DFT results

Calculations on B1 NdSb (100) deposited on cubic KCl (100) with r²SCAN+rVV10 (remark: this method failed a lab check: work of separation) yield an interface separation energy of 0.608 J m-2.
Calculations on ZnₓCd₁₋ₓTe (x = 0.1875)/Zn₀.₅Cd₀.₃₁₂₅Mg₀.₁₈₇₅Te, (001) orientation, at the in-plane lattice constant of Zn₀.₁₂₅Cd₀.₈₇₅Te with HSE06 + SOC yield a conduction band offset of Zn₀.₅Cd₀.₃₁₂₅Mg₀.₁₈₇₅Te with respect to Zn₀.₁₈₇₅Cd₀.₈₁₂₅Te of 0.307 eV, a valence band offset of Zn₀.₁₈₇₅Cd₀.₈₁₂₅Te with respect to Zn₀.₅Cd₀.₃₁₂₅Mg₀.₁₈₇₅Te of 0.0363 eV, a calculated E_g(Zn₀.₁₈₇₅Cd₀.₈₁₂₅Te) of 1.33 eV and a calculated E_g(Zn₀.₅Cd₀.₃₁₂₅Mg₀.₁₈₇₅Te) of 1.67 eV.
With r²SCAN+rVV10 with HSE06 band edges, we obtain for orthorhombic MoGe₂ (101) on an orthorhombic AlInN₂ (010) [wurtzite (10-10)] substrate (remark: this method failed a lab check: a barrier's change between two metals on one substrate) an n-type Schottky barrier of 0.761 eV and a p-type Schottky barrier of 1.75 eV.
With r²SCAN+rVV10, we obtain for ML PtSe₂ supported on PtTe₂ a work of adhesion W_adh for rigid separation of 0.278 J m-2, a vertical separation d_z at the interface of 3.37 Å, a contact work function of 4.40 eV and a ΔE_vac on adding the sheet of 0.259 eV.
With r²SCAN, we obtain for TiGe2 on BeTe(001) an interfacial energy of 0.957 J m-2.
With r²SCAN+rVV10, we obtain for cubic TiC (100) deposited on antifluorite Be₂C (111) (remark: this method failed a lab check: work of separation) an interface separation energy of 1.13 J m-2.
With r²SCAN+rVV10, we obtain for monoclinic MgWO₄ (110) deposited on cubic BaSnO₃ (110) an interface separation energy of 1.59 J m-2, a minimum atom–atom distance between film and substrate of 1.85 Å and an interface dipole potential of 1.40 eV.
With r²SCAN+rVV10, we obtain for cubic MgAu (110) deposited on hexagonal WC (101̄1), fit 3 an interface separation energy of 2.71 J m-2, a minimum atom–atom distance between film and substrate of 2.43 Å and a contact potential difference of -0.0858 eV.
Calculations on tetragonal Nb₅Te₄ (100) deposited on cubic Y₂Ti₂O₇ (110) with r²SCAN+rVV10 yield a minimum atom–atom distance between film and substrate of 2.14 Å and an interface dipole potential of 0.996 eV.
Calculations on hexagonal CrSb (101̄0) deposited on hexagonal WS₂ (0001) with r²SCAN+rVV10 yield a minimum atom–atom distance between film and substrate of 3.23 Å and an interface dipole potential of 0.0857 eV.
With r²SCAN, we obtain for YFe4Si2 [Pnnm] a MCIA on MgO(001) (mismatch ≤ 2%) of 115 Å² and a misfit strain for the best simple lattice match to MgO(001) of 10.3 %.
With r²SCAN with HSE06 band edges, we obtain for TiB₂ on top of AlGaAs₂ (110) (remark: this method failed a lab check: a barrier's change between two contacts on one III–V crystal; this method failed a lab check: a barrier's change between two nitrides or other such compounds on Si or Ge) an n-type Schottky barrier of 0.691 eV and a p-type Schottky barrier of 1.05 eV.
With r²SCAN+rVV10, we obtain for ML α-In₂Se₃ (octahedral In down) supported on Cd (0001) a work of adhesion W_adh for rigid separation of 0.558 J m-2, a vertical separation d_z at the interface of 3.07 Å, a contact work function of 3.93 eV and a ΔE_vac on adding the sheet of -0.157 eV.
With r²SCAN+rVV10, we obtain for the (13-3) surface of CuGe2As3 [Cc] a surface formation energy of 0.87 J m-2.
Calculations on hexagonal Mg (0001) on a rhombohedral RbTbSe₂ (101̄4) substrate, fit 2 with r²SCAN+rVV10 with HSE06 band edges (remark: this method failed a lab check: a barrier's change between two metals on one substrate; 4f levels left out) yield an n-type Schottky barrier of 0.533 eV and a p-type Schottky barrier of 2.01 eV.
With r²SCAN+rVV10, we obtain for Pm-3m LaPb3(111) on P-6c2 BaTiSi3O9(0001) a minimum atom–atom distance between film and substrate of 2.18 Å and an interface dipole potential of -1.04 eV.
With r²SCAN+rVV10, we obtain for orthorhombic YAlO₃ (001) deposited on cubic ZnS (110) an interface separation energy of 1.44 J m-2, a minimum atom–atom distance between film and substrate of 1.97 Å and an interface dipole potential of -1.28 eV.
With r²SCAN with hybrid band edges, we obtain for the Al₀.₈Sc₀.₂O₀.₉₁N₀.₃₉/GaN heterojunction (remark: a learned potential made the glass) a hole barrier height of 0.466 eV.
Calculations on tetragonal CoPt (001) deposited on t-ZrO₂ (001), fit 2 with r²SCAN+rVV10 (remark: this method failed a lab check: work of separation) yield an interface separation energy of 1.95 J m-2.
With r²SCAN+rVV10, we obtain for P-43m Cu3VSe4(110) on F-43m GaP(110) an interface separation energy of 0.939 J m-2, a minimum atom–atom distance between film and substrate of 2.19 Å and an interface dipole potential of -0.370 eV.
Calculations on Cmce P(010) on F-43m AlP(110) with r²SCAN+rVV10 yield an interface separation energy of 0.308 J m-2, a minimum atom–atom distance between film and substrate of 2.93 Å and an interface dipole potential of -0.278 eV.
With r²SCAN+rVV10 with HSE06 band edges, we obtain for HfSe₃/PbBi₂Te₄ bilayer (remark: this method failed a lab check: barrier for holes) a valence band offset of PbBi₂Te₄ with respect to HfSe₃ of 0.115 eV.
With r²SCAN+rVV10 with HSE06 band edges, we obtain for the tetragonal GeO₂ (100)/rhombohedral Sb₂Te₃ (0001) heterointerface a valence band offset of GeO₂ with respect to Sb₂Te₃ of -3.71 eV and a conduction band offset of GeO₂ with respect to Sb₂Te₃ of -0.169 eV.
With r²SCAN+rVV10, we obtain for P63/mmc Cd(0001) on Fd-3m C(111) (remark: this method failed a lab check: work of separation) an interface separation energy of 0.731 J m-2.